| Crystal | Symmetry | System | Theory | Remark | Result | measured |
|---|---|---|---|---|---|---|
| TmMn3Pt8Si4 | R3m | - | DFT (PBE) | - | average volume per atom 15.5 Å³/atom | - |
| Ti4Al2CN | P-3m1 | - | rSCAN | - | calculated bandgap energy 0.00 eV | - |
| Fe2Pt3Ni3 | Pmm2 | - | DFT (PBEsol) | - | distance from platinum to the furthest atom in its first coordination sphere 2.777 Å | - |
| ScGe2TaO6 | Fm-3m | - | DFT (PBEsol) | - | electron band mass 0.28 m₀ | - |
| Zr2Ti2CN3 | R-3m | -0.75% biaxial strain in the (0001) plane | MACE-MPA-0 (machine-learned potential) | - | elastic strain energy 1.820 meV atom⁻¹; average in-plane stress (σxx + σyy)/2 (tensile > 0) -3.544 GPa | - |
| tantalum pentoxide | Cmmm | started as P2/m | DFT-LDA | - | lowest optical phonon frequency at Γ (imaginary shown as negative) 23.74 1/cm; average high-frequency dielectric constant 5.511 | Ta2O5 (phase not stated): electronic permittivity = 4.84 (refractive index squared) |
| cesium oxide | R-3m | - | DFT-LDA | doubtful | average high-frequency dielectric constant 4.814 | - |
| HfZrSi2O8 | C222 | -1% uniaxial strain along [100] | HSE06@PBE | - | calculated bandgap energy 5.45 eV | - |
| Na3TaNb2O9 | P-3m1 | +1% biaxial strain in the (0001) plane | DFT (PBE) | - | elastic strain energy 2.207 meV atom⁻¹; average in-plane stress (σxx + σyy)/2 (tensile > 0) 2.922 GPa | - |
| HfSiC2 | P3m1 | +3% biaxial strain in the (0001) plane, other dimensions held | HSE06@PBE | - | calculated bandgap energy 1.59 eV | - |
| Ta2NbC3 | P-62m | - | r2SCAN meta-GGA | - | D(E) averaged from about 0.2 eV below to about 0.2 eV above EF 0.550 states/eV per atom | - |
| AuAg2Pd3 | Amm2 | - | DFT-LDA | - | calculated bandgap energy 0.00 eV | - |